First-principles data

1. TaRuCu2 (I4/mmm), (100) surface, 3.6 Å film: DFT (PBEsol) WF 4.33 eV
2. (10$\bar{1}$0)-oriented Al$_5$Co surface (P$\bar{3}$m1), 4.9 Å slab: LDA+SOC WF 4.39 eV
3. ScCo2BSi (I4mm), (100) surface, 3.6 Å film: DFT (PBEsol) WF 4.24 eV
4. (100)-oriented ordered GaAs$_{0.5}$Sb$_{0.5}$ surface (P2$_1$), 11.4 Å slab: r²SCAN+D3(BJ) WF 4.50 eV
5. Mo$_3$BaTe$_3$, (0001) surface slab, approximately 11 Å thick, with Ca on the outermost Ba sites: HISS WF 3.49 eV
6. (11$\bar{2}$0)-oriented AlGaIrCa surface (R3m), 8.5 Å slab: DFT (PBEsol) WF 4.09 eV
7. (11$\bar{2}$0)-oriented CuYSi surface (P6$_3$/mmc), 10.2 Å slab: DFT (PBEsol) WF 4.00 eV
8. (001)-oriented NiScP surface (Pnma), 7.0 Å slab: hybrid DFT (HSE06) WF 2.76 eV
9. (100)-oriented InPt$_2$Sr$_2$ surface (C2/c), 14.9 Å slab: hybrid DFT (HSE06) WF 2.86 eV
10. InZnSr$_4$, (110) surface slab, approximately 8 Å thick, with Cd on the outermost In sites: DFT (PBEsol) WF 2.76 eV
11. La2Cu2O5 (Pbam), (010) surface, 5.2 Å film: TM (remark: doubtful) WF 4.04 eV
12. (110)-oriented Al$_2$Ca$_3$Ge$_4$ surface (C2/m), 15.4 Å slab: DFT (r2SCAN) WF 3.43 eV